## ordered LiIn0.5Ga0.5S2 (I-42m, No. 121)
LMBJ results
remark: doubtful
hole eff. mass (directional harmonic avg.): 0.910 m_0

## NaO2I (C2/c, No. 15)
r2SCAN meta-GGA results
hole eff. mass (directional harmonic avg.): 3.511 m_0
median of the optical transition energies: 5.869 eV

## AgBC4PN3 (R3m, No. 160), -1.2% uniaxial strain along [11-20]
HSE06 hybrid DFT results
remark: doubtful
hole eff. mass (directional harmonic avg.): 2.528 m_0

## Mg4HgPbSe4Te2 (Cm), +3% biaxial strain in the (010) plane
SCAN+rVV10 results
hole eff. mass (directional harmonic avg.): 0.831 m_0

## kesterite ZnAg2SiS4, -1.5% biaxial strain in the (001) plane
DFT (PBEsol) results
hole eff. mass (directional harmonic avg.): 0.968 m_0
E(ε) − E(0): 2.093 meV per atom
average of the two in-plane principal stresses (tension taken as positive): -1.077 GPa

## TlSbF6 (thallium hexafluoroantimonate) (R-3, No. 148)
r2SCAN meta-GGA results
hole eff. mass (directional harmonic avg.): 3.633 m_0
Voigt–Reuss–Hill shear modulus: 9.77 GPa
modulus of elasticity (Hill average): 25.52 GPa
ΔE relative to R-3m: -5.61 meV per atom
isotropic aggregate V_P: 2.461 km s⁻¹

## C14H12Ag2F6N4S4 (P-1)
rVV10 results
hole eff. mass (directional harmonic avg.): 4.087 m_0
Voigt–Reuss–Hill shear modulus: 4.34 GPa
modulus of elasticity (Hill average): 11.82 GPa
polycrystalline Poisson's ratio ν (Hill average): 0.363

## Cd2Pb3S3Te2 (R3m, No. 160)
mBEEF results
hole eff. mass (directional harmonic avg.): 0.504 m_0

## RbCNS (Pbcm, No. 57), on the lattice of KCNS
DFT (PBEsol) results
remark: doubtful
hole eff. mass (directional harmonic avg.): 1.496 m_0

## C5H10N2O7P2 (P-1, No. 2), at 6 GPa
r2SCAN+D3(BJ) results
hole eff. mass (directional harmonic avg.): 2.846 m_0

## La2GeCl2 (R-3m, No. 166)
rev-vdW-DF2 results
remark: doubtful
hole eff. mass (directional harmonic avg.): 0.823 m_0

## WO3 (tungsten trioxide) (Pbcn, No. 60), +3.6% uniaxial strain along [001], other dimensions held
r2SCAN meta-GGA results
remark: doubtful
hole eff. mass (directional harmonic avg.): 1.720 m_0

## ordered Mg0.75Zn0.25Se0.5Te0.5 (Pmm2, No. 25)
MS-B86bl results
remark: doubtful
hole eff. mass (directional harmonic avg.): 0.445 m_0

## SbH4Br (P4/nmm, No. 129)
EV93 results
hole eff. mass (directional harmonic avg.): 1.163 m_0

## C2H6Hg (P21/c), +2.25% shear strain between [001] and [010]
HSE06+D3 results
remark: doubtful
hole eff. mass (directional harmonic avg.): 2.100 m_0

## In2Ge2O5 (P-3m1)
DFT-LDA results
remark: doubtful: the gap is so narrow that the bands may be inverted
hole eff. mass (directional harmonic avg.): 1.129 m_0

## C12H12N2Te2 (P-1)
r2SCAN+D3(BJ) results
remark: doubtful: the cell may not be fully relaxed
hole eff. mass (directional harmonic avg.): 1.267 m_0

## In2LaKCl6 (R3, No. 146)
AM05 results
hole eff. mass (directional harmonic avg.): 2.148 m_0

## C6H11NSe5 (P1), at 8 GPa
r2SCAN+D3(BJ)-ATM results
hole eff. mass (directional harmonic avg.): 1.113 m_0

## NaCl3 (sodium trichloride) (R-3m, No. 166), +1% uniaxial strain along [1-100], other dimensions held
HSE06 hybrid DFT results
remark: doubtful
hole eff. mass (directional harmonic avg.): 2.330 m_0

## Sn2Cd2SiO8 (C2/m, No. 12)
PBEsol+D3(BJ) results
remark: doubtful
hole eff. mass (directional harmonic avg.): 1.415 m_0

## PbBa3O5 (P-43m, No. 215)
DFT (PBEsol) results
remark: doubtful
hole eff. mass (directional harmonic avg.): 1.117 m_0

## SnO2 (tin dioxide) (P6_222, No. 180)
DFT-LDA results
remark: doubtful
hole eff. mass (directional harmonic avg.): 6.040 m_0

## LiSb3O4Br2 (Amm2, No. 38), +2% biaxial strain in the (100) plane, other dimensions held
DFT (PBEsol) results
hole eff. mass (directional harmonic avg.): 0.922 m_0
E(ε) − E(0): 5.321 meV per atom
average of the two in-plane principal stresses (tension taken as positive): 2.327 GPa

## high-temperature hexagonal barium aluminate, -2.4% biaxial strain in the (0001) plane
mBJ results
remark: doubtful
hole eff. mass (directional harmonic avg.): 2.411 m_0

## 2H-CuYO2, +2.4% biaxial strain in the (10-10) plane, other dimensions held
DFT-LDA results
remark: doubtful
hole eff. mass (directional harmonic avg.): 1.693 m_0

## AgAlS2 (silver aluminum sulfide) (R-3m, No. 166)
mBJ results
remark: doubtful
hole eff. mass (directional harmonic avg.): 1.140 m_0

## Au2CaGeS2Se2 (C2, No. 5), +1.2% biaxial strain in the (100) plane
r2SCAN+D3(BJ) results
hole eff. mass (directional harmonic avg.): 0.599 m_0
E(ε) − E(0): 0.942 meV per atom
average of the two in-plane principal stresses (tension taken as positive): 0.538 GPa

## ordered Na0.8Li0.2I (R-3m, No. 166), -1% biaxial strain in the (11-20) plane
DFT (PBEsol) results
hole eff. mass (directional harmonic avg.): 0.798 m_0
E(ε) − E(0): 0.676 meV per atom
average of the two in-plane principal stresses (tension taken as positive): -0.333 GPa

## Zn3Al3Si2TaO14 (P321, No. 150)
r2SCAN meta-GGA results
remark: doubtful
hole eff. mass (directional harmonic avg.): 5.716 m_0

## calcite-type indium borate (R-3c, No. 167), +2% uniaxial strain along [1-100], other dimensions held
r2SCAN meta-GGA results
hole eff. mass (directional harmonic avg.): 1.560 m_0
E(ε) − E(0): 3.840 meV per atom
tension-positive uniaxial stress: 6.338 GPa

## C4H7I2NS2 (Cc, No. 9), at 5 GPa
MS-PBEl results
remark: doubtful
hole eff. mass (directional harmonic avg.): 2.310 m_0